Simulation summary

Calculations on CuHgZnGaTe4 (I-4) with HSE yield a theoretical least direct gap of 1.16 eV, a density of 6.35 g/cm³ and an energy above competing phases of 9 meV/atom.

With HSE, we obtain for AgScSe2 (R3m) a theoretical least direct gap of 2.45 eV.

Calculations on Ba2YbSc2S6 (C2/c) with HSE yield a theoretical least direct gap of 1.30 eV.

Calculations on HfTi3O8 (P-1) with HSE yield a theoretical least direct gap of 4.18 eV.

With HSE, we obtain for GaAlB2As4 (I-4) a theoretical least direct gap of 1.58 eV.

With HSE, we obtain for Bi2ZrO4F2 (P21/c) a theoretical least direct gap of 4.42 eV, a density of 7.89 g/cm³ and an energy above competing phases of 32 meV/atom.

With HSE, we obtain for Cu10Mn2S7 (Cc) a theoretical least direct gap of 2.01 eV.

With HSE, we obtain for PtSiS (R3) a theoretical least direct gap of 2.39 eV.